compound & system & theory & remark & result \\
\hline
a C dangling bond (backed by three Si) near the interface of SiO2 on the polar faces of 4H-SiC & 0.8 Å into the 4H-SiC from interface 2, the C face, (000-1), of 4H-SiC against SiO2, total charge 0, reaction: C-H + H′2 → C-H′ + HH′ & r2SCAN + transition-state theory with a kT/h prefactor & one path at one site in one model; the same calculation in HSE06 missed its lab check & log10 kf (kf in s⁻¹, ZPE-corrected) at 125 °C -31.3; log10 kf (kf in s⁻¹, ZPE-corrected) at 400 °C -13.0; log10 of the backward rate constant in s⁻¹, including ZPE correction, at 125 °C -30.1; log10 of the backward rate constant in s⁻¹, including ZPE correction, at 400 °C -12.3 \\
H interstitial in amorphous In-Ga-Zn-O (In:Ga:Zn = 1:3:2) & - & HSE06 (relaxed in HSE06) & a learned potential made the glass; probably too shallow; leaves out levels buried in the valence band & standard deviation among sites of the filled Kohn-Sham level of hydrogen, charge state -1 0.17 eV \\
Ni(iPr-amd)2 adsorbed on Ni/Si-terminated NiSi(111) & iPr-amd: N,N'-diisopropylacetamidinate & detailed balance with unit sticking on optB88-vdW//rev-vdW-DF2 & the same calculation in rev-vdW-DF2 missed its lab check on binding energies & log10 k_des(200 °C) in s⁻¹ -18.2; log10 k_des(300 °C) in s⁻¹ -11.2; log10 k_des(400 °C) in s⁻¹ -6.4 \\
F⁻-assisted hydrolysis of the Si–N bond in the silicon nitride cluster model Si(OH)3-NHSiH3 in aqueous solution & adduct-free direct pathway, 1 M etchant, 3 added explicit waters & ωB97M-V/C-PCM//B3LYP-D4 & this method missed its lab check; ωB97M-V's Si-N barriers are far below those from measured etch rates & maximum Gibbs energy rise from the reactants or any minimum to a later transition state at 25 °C 76.5 kJ mol⁻¹; log10 k (Eyring, per bond, k in s⁻¹, 25 °C, 1 M etchant) -0.6 \\
amorphous InGaZnO_x (In/Ga/Zn molar ratio 2/2/1) & O atom (bonded to 2 In and 1 Ga; 3.74 Å from the defect) at interstitial H (charge -1; as H on metal; nearest metals In at 1.9 Å, In at 1.9 Å, Zn at 3.0 Å, Ga at 3.3 Å and In at 3.4 Å) & HSE06 on r2SCAN geometries & such values missed their lab check; a learned potential made the glass; usually not the lowest form at this charge & oxygen-17 quadrupolar coupling C_Q 4.16 MHz \\
amorphous Si3N4 surface with 4.3 NH2 nm⁻² and 4.3 NH nm⁻² & reaction Mo(MeCp)(CO)2(NO) → Mo(MeCp)(CO)(NO)* + CO (Mo(MeCp)(CO)2(NO) = dicarbonyl(methylcyclopentadienyl)(nitrosyl)molybdenum), 1.16 nm² surface unit cell, gas-phase pressure of 10 Pa & transition-state theory on ωB97M-V//r2SCAN+rVV10 & r2SCAN+rVV10 missed its lab check on sticking probabilities; its edge-sharing tetrahedra may be unusually reactive; one patch of a glass that a learned potential made; the slab has a lower form & Arrhenius activation energy Ea with the adsorbed state as initial state, T = 250 °C 1.15 eV; log10 of the rate constant from the adsorbed state in s⁻¹ at 250 °C 1.5; log10 of the rate constant of the reverse reaction in s⁻¹ at 250 °C 4.8; lg of the reactive collision probability at the surface at 250 °C -8.3 \\
amorphous Ga-Zn-O with Ga:Zn = 2:1 & Ga atom (bonded to 4 O; 3.41 Å from the defect) at an O vacancy (charge 0; the missing O was bonded to 1 Ga and 2 Zn; nearest metals Zn at 1.3 Å, Ga at 1.8 Å, Zn at 2.8 Å, Ga at 3.0 Å and Zn at 3.1 Å) & HSE06 on r2SCAN geometries & such values missed their lab check; a learned potential made the glass; includes a lasting rearrangement of the glass & nuclear quadrupole coupling constant C_Q of ⁷¹Ga -14.8 MHz \\
H interstitial in amorphous In-Ga-Zn-O (In:Ga:Zn = 4:1:1) & 174-atom supercell, sample 3 & DD-PBE0 & a learned potential made the glass; the activation energy is too high, to judge by measurements & Em (long-range, from the deepest site), q = +1 1.35 eV \\